Simulation summary

| Formula | Symmetry | Functional | Result |
|---|---|---|---|
| F6PbPd | R-3, No. 148 | RPA@r2SCAN | formation energy from the elements -1.73 eV/atom |
| CSiZr2 | P6_3/mmc, No. 194 | PBEsol | formation energy from the elements -0.86 eV/atom |
| PSc4Te4 | C2/m, No. 12 | PBEsol | computed E_gap 0.00 eV |
| IrRu7 | Fmm2, No. 42 | LDA | cell volume per atom 13.2 Å3/atom |